Simulation summary

compound; space group; case; experimental value; method; result
orthorhombic Ta4B3C; Cmcm; -; -; GGA-PBE; "density 13.99 g/cm³; energy above competing phases 35 meV/atom; cohesive energy 8.12 eV/atom; states at Fermi level 0.39 per eV per atom"
orthorhombic CsAuO2; Pnma; -; -; GGA-PBE; net magnetic moment 0.00 μB/atom
cubic Ti2WAl; Fm-3m; compare: structure; -; PBE against the same structure; energy in PBE above the lower structure in its try's report 32 meV per atom
YIr2B2; Fddd; -; -; GGA-PBE; bulk modulus 198 GPa
orthorhombic Ba2NiO3; Cmcm; -; -; PBE+U; calculated band gap 1.82 eV
chalcopyrite MgSiP2; I-42d; -; band gap 2.03 eV (chalcopyrite); DD-r2SCANH; calculated band gap 2.24 eV
monoclinic K2CoFeO4; Pc; -; -; r2SCAN+U; volume 15.7 Å³/atom
trigonal CsFeMo2O8; P-3m1; -; -; r2SCAN meta-GGA; "largest atomic moment 3.95 μB; magnetisation 0.00 T; lead of parallel spins over the best other order -4 meV per magnetic atom"